Computed values

the reaction SiF2I2* → SiF2I* + I* on Si/Ti-terminated Ti5Si3(0001) by rev-vdW-DF2 (remark: the program warned about an electronic state; it probably has a faster way to split) -> Si-I distance in the transition state (breaking bond) 3.31 Å, magnitude of the transition state's imaginary frequency (rigid slab) 72 cm-1, net Bader charge on the adsorbate in the transition state -1.18 e, zero-point correction to the forward barrier -0.01 eV